Calculated properties

the gas-phase dissociative electron attachment e⁻ + BMe2(OPh) → BMe(OPh)⁻ + CH3 was studied in CCSD(T)//ωB97X-D3(BJ) (remark: not checked against measurements), where its reaction threshold energy from thermochemistry at 0 K equals 3.93 eV.
C6H6-precovered Mo(110) (1.7 C6H6 per nm²) with adsorbed N2H4 (1.75 nm² cell) was studied in RPBE//rev-vdW-DF2 (remark: the same calculation in rev-vdW-DF2 missed its lab check on clean surfaces), where its E_ads (negative if bound) equals -0.41 eV.
Within r²SCAN, a freestanding 0.64-nm-diameter nanowire oriented along the [110] direction of ScAl (Pm-3m) (8 atoms per repeat, as Al4Sc4) (remark: magnetic here, unlike the bulk, perhaps spuriously; another spin state competes) is found to have a DOS at EF of 0.626 states/(eV atom).
A C atom (in C4H10O2Sb; bonded to 2 H, O and C; one of 2 alike) of the adsorbed product of the step O-H* + Sb(OEt)3 → O-Sb(OEt)2* + EtOH on surface-hydroxylated (0001) α-Al2O3 (areal density of bridging OH = 15.3 nm⁻²) (coverage 0.73 per nm²) was studied in HSE06 ΔSCF on r2SCAN+rVV10 geometries (remark: not checked against measurements; the product may have lower forms; less sure, as electrons probably drifted into a level that the hole pulls down), where its core-level C 1s binding-energy shift (relative to C bonded to 2 H, O and C in gaseous Sb(OEt)3) equals -1.38 eV.
Within r2SCAN+rVV10, a shorted capacitor of wurtzite Al0.67Sc0.33N (0001) on Pt(111) and under W-ended WN(0001) (8 cation planes thick, ordered alloy with zigzag chains of the rarer cation, fcc Pt and NiAs-type WN strained to fit the film, abrupt single-domain model, polarized toward the top interface, at the interface that the polarization points toward) (remark: not checked against measurements) is found to have an interfacial separation (outermost film cations to first electrode plane) of 2.58 angstrom, an interface-plane rumpling on the electrode side of 0.24 angstrom, a QTAIM charge per unit area on the closer half of the electrode of -3.75 e/nm², a mean N Bader charge (outermost N sites of the film) of -2.21 e and a signed distance from the film's outermost cation plane to its outermost nitrogen atom (outward positive) of -0.42 angstrom.
Within optB88-vdW//rev-vdW-DF2, the reaction Zr(N(CH3)2)3(Cp)* + H* → Zr(N(CH3)2)2(Cp)* + HN(CH3)2* on Si-terminated ZrSi2(021) (axes c < a < b) (remark: the same calculation in rev-vdW-DF2 missed its lab check; the saddle is only one stage's, and another may be higher; DFT didn't follow the whole path) is found to have an Ea relative to separately adsorbed reactants of 1.28 eV.
Within PBEsol ΔSCF on r2SCAN+rVV10 geometries, a Ti atom (bonded to 4 Br, and to N of the surface) of intact adsorbed TiBr4 on clean (100) surface of TiN (coverage 0.86 per nm²) (remark: its lab check passed, but had no case like this; less sure for a transition metal in a compound) is found to have a Ti 2p3/2 BE shift from the substrate signal of -0.03 eV.
the elementary step CH3OH* → CH3O* + H* on the Ru(0001) surface precovered by 1.9 chd nm⁻² (1.59 nm² cell, chd: 1,3-cyclohexadiene) was studied in harmonic transition-state theory on RPBE//rev-vdW-DF2, where its lg(k_rev/s⁻¹) at 300 °C, site-normalised, unit coverages equals 3.8.
a Si dangling bond (backed by two Si and one O) with added F near the interface of HfO2/SiO2 on Si(001) (model 2) (0.6 Å into the Si from interface 1, the upper (001) face of Si against SiO2) was studied in r²SCAN (remark: one site in one model; the site was built around H, so may be tight; a lower structure may be missing; not checked against measurements), where its dissociation energy for release of a free F atom, defect charge q = 0 in both initial and final states equals 6.35 eV, its BE relative to gas-phase atomic F (EF − EV = 0 in Si, positive = favorable binding) equals 6.35 eV, its F detachment energy to a free atom (electron chemical potential at Si midgap, positive if bound) equals 6.35 eV and its dissociation energy to release a free F atom with the Fermi level at the CBM of Si (positive if bound) equals 6.35 eV.
Vacancy-mediated vanadium diffusion in tungsten disilicide (I4/mmm) (on W's site, paired with a vacancy of W) was studied in optB86b-vdW on r2SCAN geometries (remark: not checked against measurements; an upper bound; activation energies built on it missed their lab check), where its migration barrier within the (001) plane equals 6.48 eV, its upper bound on the migration barrier for three-dimensional diffusion equals 8.78 eV and its E_saddle,max (solute hops) − E_min (solute–vacancy pair) equals 5.81 eV.
Within LAK on r2SCAN geometries, an O atom (bonded to 2 Ga at 1.84 to 1.90 Å) in amorphous form of Ga2O3 (defect-free, quenched sample 5) (remark: such values missed their lab check; a learned potential made the glass; the sign means little, as η is near 1) is found to have a NQCC C_Q for ¹⁷O of 4.87 MHz.
An O atom (bonded to 2 In and 2 Zn; 3.97 Å from the defect) at interstitial H (charge +1; as a hydroxyl; nearest metals Zn at 2.4 Å, In at 2.5 Å, In at 2.6 Å, In at 2.7 Å and Zn at 2.8 Å) in a-In-Zn-O (cation ratio In:Zn = 2:1) was studied in HSE06 on r2SCAN geometries (remark: such values missed their lab check; a learned potential made the glass), where its NQCC C_Q for ¹⁷O equals 2.52 MHz.
Within optB88-vdW on rev-vdW-DF2 geometries, an ordered monolayer of the thiol C4H10S (R-SH → RS* + ½ H2, R = butyl) on bare CoSi2(111), ending in a Si-Co-Si trilayer (3.28 molecules per nm², 2 per cell) (remark: not checked against measurements; noisy by about 0.05 eV) is found to have a WF of the uncoated surface of 5.31 eV.
A free-standing 1.24 nm thick (111) film of TiSi2 (Fddd) (with a the shortest axis and c the longest, 20 atomic layers, both faces Si-terminated and cut 0.28 Å above the next Si layer, with 4.4 O atoms/nm² adsorbed in an ordered layer on the top face) was studied in RPBE on rescaled r2SCAN geometries (remark: partly reconstructed from the ideal cut), where its N(EF) per atom of the conductor equals 0.491 states/(eV atom).
Within r2SCAN+rVV10//rev-vdW-DF2, Si2Cl6(ads) → SiCl2SiCl3(ads) + Cl(ads) on NiSi2(111) (Si termination, Ni precoverage 15.6 nm⁻²) (1.15 nm² cell) (remark: the same calculation in rev-vdW-DF2 missed its lab check on clean surfaces' barriers; the saddle is mainly another motion than the bond's breaking; it binds differently on the clean surface) is found to have a change in apparent activation energy relative to the clean surface, both measured from the gas phase of -1.48 eV.
Co substituting for Ru at the coincidence interface of RuAl(110) with Ta-terminated WC-type TaN(0001) (one solute atom per 1.51 nm², matched at 6:10 surface cells, rotated by 24.7°, TaN strained by 1.6% and -0.5%) was studied in PBEsol (remark: not checked against measurements; an idealized interface, with no sites tried inside the TaN), where its ΔE_seg for the lowest-energy segregation site, bulk RuAl substitutional reference (negative = attractive) equals -0.05 eV.